Simulation summary

Within r2SCAN+rVV10, orthorhombic antipolar ZrO₂ (space group No. 61, Pbca) containing germanium on 6.25% and titanium on 6.25% of its cation sites (zero stress, one Zr₂₈Ge₂Ti₂O₆₄ special quasirandom structure (SQS)) is found to have an average Bader charge of Ge of 2.48 e, an average Bader charge of Zr of 2.69 e, an average Bader charge of Ti of 2.34 e and an average Bader charge of O of -1.33 e.

the gas-phase oxidative addition Rh(C2H4)Cp + HF → RhH(C2H4)CpF was studied in r2SCAN-D4//ωB97X-D3(BJ) (remark: the same calculation in ωB97M-V missed its lab check on activation energies), where its activation enthalpy ΔH‡ at 298 K for the singlet pathway from isolated reactants equals -13.9 kJ/mol.

Within DFT-HSE06, a defect pair of a C-for-O substitution and an O-site vacancy in β-Ga₂O₃ (3-fold Ga-coordinated O site (mean distance 1.91 Å) and 4-fold Ga-coordinated O site (mean distance 2.01 Å), total magnetic moment 1 μB for q = -1 and 0 μB for q = -2, metastable configuration for q = -2) (remark: one charge is never the lowest (negative U)) is found to have a mass-weighted displacement ΔQ between charge states -1 and -2 of 3.11 amu^½ Å and a largest shift in atomic position between the relaxed -1 and -2 charge states of 0.30 Å.

A C atom (in C9H24HfN3; bonded to 2 H, N and C; one of 3 alike) of the adsorbed product of the step O-H* + Hf(NEtMe)4 → O-Hf(NEtMe)3* + HNEtMe on hydroxylated hexagonal La2O3(0001), with 10.0 OH per nm² (coverage 0.83 per nm²) was studied in r2SCAN ΔSCF on r2SCAN+rVV10 geometries (remark: not checked against measurements; one of several forms of this termination; the surface is metastable, as it has a lower form; the product may have lower forms; a little less sure, as it converged slowly), where its C 1s BE shift from C with 2 H, N and C as bonded neighbors in TEMAH vapor equals -1.41 eV and its core-hole screening contribution to the C 1s BE shift, referenced to C bonded to 2 H, N and C in gaseous tetrakis(ethylmethylamino)hafnium equals -0.95 eV.

Within r2SCAN with half a core hole, an O atom (of a hydroxyl; neighbours Zn at 2.00 Å (which has 5 O), In at 2.24 Å (6 O), In at 2.32 Å (6 O); H at 0.990 Å; 0.99 Å from the defect) at interstitial H (charge +1; as a hydroxyl; nearest metals Zn at 2.5 Å, In at 2.8 Å, In at 2.9 Å, In at 3.0 Å and In at 3.0 Å) in a-InGaZnO (In:Ga:Zn = 10:1:1) (remark: such values missed their lab check; a learned potential made the glass; the structure isn't a minimum in HSE06; includes a lasting rearrangement of the glass) is found to have an O K-edge XAS onset shift vs. the same atom in the defect-free structure of 2.27 eV and an O K-edge XAS centroid shift vs. the same atom in the defect-free structure of 1.64 eV.

the reaction CH2CH* → CH2C* + H* on Al-terminated D023-ZrAl3(110) was studied in harmonic transition-state theory on optB88-vdW//rev-vdW-DF2 (remark: the same calculation in rev-vdW-DF2 missed its lab check on barriers), where its base-10 logarithm of the forward reaction rate constant in s⁻¹ at 200 °C equals 5.4, its base-10 logarithm of the forward reaction rate constant in s⁻¹ at 300 °C equals 6.7, its base-10 logarithm of the forward reaction rate constant in s⁻¹ at 400 °C equals 7.6 and its log10 of the site-normalized backward rate constant in s⁻¹ at unit coverages, 300 °C equals 6.4.

polar orthorhombic (Pca21) HfO2 with Y on 3.12% of the cation sites and P on 3.12% of the cation sites (stress-free, one quasi-random Hf30YPO64 cell, lowest unconstrained path found for polarization reversal in 32 formula units) was studied in DFT-r2SCAN (remark: not checked against measurements; its saddle is one of uniform reversal), where its activation barrier for ferroelectric switching equals 24.3 meV per formula unit.

Within DFT-HSE06, a defect pair of a Sc-for-Hf substitution and a Si-for-Hf substitution in polar orthorhombic HfO₂ (Pca2₁) (charge -2, spin 1/2, about C1 symmetry, nucleus: O with 1 Si at 1.69 Å, 1 Sc at 2.13 Å and 1 Hf at 2.17 Å, 1.69 Å from the atom with the most spin) (remark: the electron may be partly the host's own; the sign means little, as η is near 1) is found to have an eQV_zz/h at the ¹⁷O nucleus of -3.04 MHz and a quadrupolar asymmetry parameter η_Q of 0.98.

Within HSE06 ΔSCF on r2SCAN+rVV10 geometries, a B atom (bonded to 3 C, and to O of the surface) of intact adsorbed BMe3 on bare α-Al2O3(0001) (coverage 0.73 per nm²) (remark: not checked against measurements) is found to have a core-level B 1s binding-energy shift (relative to B bonded to 3 C in gaseous BMe3) of -0.87 eV.

CH₂OH on EtCp-precovered Rh(111) (1.9 EtCp/nm²) (cell cross-section 1.57 nm^2) was studied in RPBE//rev-vdW-DF2 (remark: the same calculation in rev-vdW-DF2 missed its lab check on clean surfaces), where its formation energy referenced to gas-phase CH₄, H₂O and H₂ equals 1.87 eV.

The band of the antisymmetric deformation of CH3 bonded to N (12 modes per cell) at the reacting site after the step Ge-O-H* + Hf(NMe2)4 → Ge-O-Hf(NMe2)3* + HNMe2 (earlier: GeCl4 binds at O-H and loses Cl as HCl, then H2O replaces the grafted group's Cl with OH, releasing HCl (three times)) on Q³ α-cristobalite SiO₂(101) surface (4.9 SiOH nm⁻²) (supercell cross-section 1.6 nm²) was studied in DFT-PBEsol (remark: not checked against measurements; the product may have lower forms; rough, from few k-points), where its IR intensity per cell summed over both in-plane directions equals 67 km/mol.

Within LAK on r2SCAN geometries, a Zn atom (bonded to 4 O; 3.68 Å from the defect) at interstitial H (charge -1; as H on metal; nearest metals In at 1.8 Å, Zn at 2.7 Å, In at 2.8 Å, Zn at 2.9 Å and Zn at 2.9 Å) in amorphous oxide of In and Zn in the atomic ratio 1:5 (remark: such values missed their lab check; a learned potential made the glass; usually not the lowest form at this charge; includes a lasting rearrangement of the glass; the sign means little, as η is near 1) is found to have a ⁶⁷Zn quadrupolar coupling constant C_Q of 7.2 MHz.

Within PBEsol ΔSCF on r2SCAN geometries, a defect pair of a S-for-C substitution and a Sc-for-Si substitution in 4H-SiC (4H polytype, charge +1, on the C site with 4 Si at 1.89 Å and the Si site with 4 C at 1.88 to 1.89 Å, atom: S with 3 Si at 2.17 Å and 1 Sc at 2.46 Å, part of the defect) (remark: such values missed their lab check, which had only other elements) is found to have a S 2p core-level binding energy shift relative to substitutional S on the C site in charge state +2 of -0.80 eV.

Within DD-r2SCAN, a Co-for-Hf substitution in HfSiO₄ (I4₁/amd) (total magnetic moment 3 μB for q = -2 and 2 μB for q = -3) (remark: the host itself traps this carrier about as well) is found to have a (2-/3-) CTL above the VBM of 8.18 eV and a (2-/3-) CTL below the CBM of 0.41 eV.

Within PBEsol ΔSCF on r2SCAN+rVV10 geometries, a surface Zn atom (bonded to 5 O; 1.1 Å below the adsorbate-free surface's top heavy atom; one of 2 alike) beside intact adsorbed SiMe3(NMe2) on hydroxylated wurtzite ZnO(0001) with a bridging OH density of 5.6 × 10¹⁴ cm⁻² (coverage 0.92 × 10¹⁴ cm⁻²) (remark: its lab check passed, but had no case like this; the slab has an unscreened polarization field; the slab's own field lowers the top's lines by roughly 0.2 eV against the substrate's; a bond of the surface opens) is found to have a Zn 2p3/2 core-level shift with respect to the substrate line of 0.10 eV.

Within RPBE at r2SCAN's lattice, a defect pair of a C-for-N substitution and an Y-for-Al substitution in AlN (charge +3, C1 symmetry, local vibrational mode: the only one, mainly a stretch of N-C) (remark: the structure may be metastable in r2SCAN) is found to have a wave number within the harmonic approximation of 1066 cm^-1.